Within DFT (r2SCAN), the (10-11) LaFe6Pt2TlSb24 surface (space group R-3, No. 148) (without spin polarization) (remark: may be polar) is found to have a surface energy of 0.8 J/m2. NaCaBr3Cl2 (space group Pnma, No. 62) was studied in DFT (r2SCAN), where its density equals 2.82 g/cm³, its energy above competing phases equals 53 meV/atom and its cohesive energy equals 3.03 eV/atom. Within DFT (r2SCAN), LuNi2O4 (space group Fd-3m, No. 227) is found to have a density of 7.56 g/cm³, an energy above competing phases of 160 meV/atom, a cohesive energy of 5.53 eV/atom and a states at Fermi level of 0.53 per eV per atom. Hf3Ta2Si3B (space group P6_3/mcm, No. 193) was studied in DFT (r2SCAN), where its net magnetic moment equals 0.0 μB/atom. Within DFT (r2SCAN), PdSi3P4 (space group P-43m) is found to have a formation energy of -0.2 eV/atom. Th2Ni2InBi (space group I-42d, No. 122) was studied in DFT (r2SCAN), where its bulk modulus equals 96 GPa. Within r2SCAN+rVV10, BaMo2O6 (space group Fm-3m) is found to have a formation energy of -2.5 eV/atom. Within an optimally tuned hybrid with spin-orbit coupling, Hg(IO3)2 (space group P2_1, No. 4) is found to have a theoretical band gap of 4.5 eV.